Simulation summary

Formula  Space group  Theory  Inverse screening length [Å⁻¹]
BaIPSr  P2_1/m, no. 11  a fit to the RPA's screening (on r2SCAN's bands)  1.15
SeSn  R3m, no. 160  a fit to the RPA's screening (on r2SCAN's bands)  1.22
(NH4)2S4  C2  a fit to the RPA's screening (on r2SCAN's bands)  1.20
Br7Cs2Tl5  R-3m, no. 166  a fit to the RPA's screening (on r2SCAN's bands)  1.18